DFT results

Q: What does PBE give for Ga substituting for Si (site 2 of 4) in SiO2 [P1] (1 in 8)?
A: The net spin moment of the cell is 1 μB and the largest spin moment on one atom is 0.222 μB.

Task: estimate the PBEsol result for the (010) surface of Hf3P2 [Pnma] (thickness t = 7.1 Å).
Answer: work function 3.83 eV